First-principles data

1. TbKP4O12 in P2_1: r2SCAN formation energy from the elements -2.67 eV/atom
2. ordered Ag3In0.5Al0.5 in P4/mmm: r2SCAN formation energy from the elements -0.03 eV/atom
3. FrYSiS4 in P212121: r²SCAN+rVV10 formation energy from the elements -1.67 eV/atom
4. Al8Fe4Ca in I4/mmm: r2SCAN formation energy from the elements -0.30 eV/atom